{"compound": "the aqueous cleavage of the Mo-O bond of MoO2(OH)-OMoO2OH (a cluster model of MoO3) by OH⁻", "system": "2 further explicit waters, etchant at 1 mol/L, hydrolysis", "method": "LC-ωPBE-D3(BJ)/SMD//B3LYP-D4", "remark": "this method missed its lab check; the change with temperature is unreliable; the metal has fewer neighbors than in many solids, so may react far more easily than its film; the metal may hold too few waters; ωB97M-V's barriers on metals are below measured ones; forms with a further bridge, which can be much lower, were left out", "lg(k/s⁻¹) per bond from Eyring theory at 80 °C and c(etchant) = 1 mol/L": 8.7}
{"compound": "hydrolysis of the Si-Si bond in Si(SiH3)(OH)2-SiH3 (a cluster model of silicon) in aqueous solution", "system": "2 additional explicit water molecules, pure water, direct pathway without an adduct", "method": "r2SCAN-D4/SMD//B3LYP-D4", "remark": "this method missed its lab check; the change with temperature is unreliable; a lower path may exist", "log10(k_Eyring/s⁻¹) per bond at 80 °C in pure water": -1.6, "log10(k_Eyring/s⁻¹) per bond at 160 °C in pure water": -0.4}
{"compound": "H3O⁺-promoted hydrolysis of the Ge–H bond of GeH3-H in aqueous acid", "system": "explicit solvation by 3 extra waters, 1 molar etchant, direct channel, not via an adduct", "method": "PBE0-D3(BJ)/SMD//B3LYP-D4", "remark": "this method missed its lab check; the change with temperature is unreliable; ωB97M-V's barriers for Ge and SiGe are far above those from measured etch rates", "lg(k/s⁻¹) per bond from Eyring theory at 80 °C and c(etchant) = 1 mol/L": -8.9, "lg(k/s⁻¹) per bond from Eyring theory at 160 °C and c(etchant) = 1 mol/L": -6.2}
{"compound": "HCl attack on the Hf-O bond of the cluster Hf(OH)3-OTi(OH)3 representing doped or mixed HfO2, aqueous phase", "system": "explicit solvation by 3 extra waters, 1 molar etchant in preassociated form, bond from metal to entering group formed first", "method": "LC-ωPBE-D3(BJ)/SMD//B3LYP-D4", "remark": "this method missed its lab check; the change with temperature is unreliable; the metal has fewer neighbors than in many solids, so may react far more easily than its film; the metal may hold too few waters; ωB97M-V's barriers on metals are below measured ones; forms with a further bridge, which can be much lower, were left out", "per-bond log10 TST rate (rate in s⁻¹) for 1 M preassociated etchant at T = 80 °C": 2.5}
{"compound": "aqueous-phase reaction AlCl2(H2O)-NHAl(OH)2(H2O) + H2O2 breaking the Al-N bond but not the O-O bond of H2O2 (cluster model of AlN)", "system": "3 extra explicit H2O, [etchant] = 1 M, incoming ligand coordinates to the metal first", "method": "r2SCAN-D4/SMD//B3LYP-D4", "remark": "this method missed its lab check; the change with temperature is unreliable; the metal has fewer neighbors than in many solids, so may react far more easily than its film; the metal may hold too few waters; ωB97M-V's barriers on metals are below measured ones; forms with a further bridge, which can be much lower, were left out", "lg(k/s⁻¹) per bond from Eyring theory at 80 °C and c(etchant) = 1 mol/L": 1.4}
{"compound": "aqueous-phase oxidation of In(OH)2(H2O)-PH2 (a model cluster for InP) with H2O2 at the In-P bond", "system": "stepwise oxidation mechanism, +1 explicit H2O, 1 M etchant", "method": "ωB97M-V/C-PCM//B3LYP-D4", "remark": "this method missed its lab check; the change with temperature is unreliable; probably too high, as this functional overestimates saddles with a long O-O bond; the metal has fewer neighbors than in many solids, so may react far more easily than its film; the metal may hold too few waters; ωB97M-V's barriers on metals are below measured ones", "lg(k/s⁻¹) per bond from Eyring theory at 80 °C and c(etchant) = 1 mol/L": -5.7}
{"compound": "NH3-promoted aqueous-phase hydrolysis of the Si-O linkage in the Si(OH)F2-OSi(OH)3 cluster representing SiO2", "system": "microsolvated by 3 extra waters, 1 mol/L etchant, associative route", "method": "ωB97M-V/C-PCM//B3LYP-D4", "remark": "this method missed its lab check; the change with temperature is unreliable", "lg(k/s⁻¹) per bond from Eyring theory at 80 °C and c(etchant) = 1 mol/L": 4.8}
{"compound": "HF2⁻-induced splitting of the Si–N bond of the water-solvated silicon nitride cluster Si(NH2)2(OH)-NHSiH3", "system": "microsolvated by 2 extra waters, 1 mol/L etchant, associative route", "method": "LC-ωPBE-D3(BJ)/SMD//B3LYP-D4", "remark": "this method missed its lab check; the change with temperature is unreliable; probably overstates the barrier, as another protonated group would leave first; ωB97M-V's Si-N barriers are far below those from measured etch rates", "lg(k/s⁻¹) per bond from Eyring theory at 80 °C and c(etchant) = 1 mol/L": 1.4}